## rhombohedral SbI<sub>3</sub> (space group R-3)
rev-vdW-DF2 results
formation energy: -0.33 eV per atom
experimental value: formation enthalpy -23 kcal/mol (BiI3 type, 298 K)

## NaVSi<sub>2</sub>O<sub>6</sub> (space group C2/c)
r2SCAN+D3 results
remark: in its own antiferromagnetic order
magnetic moment: 0.00 μB per atom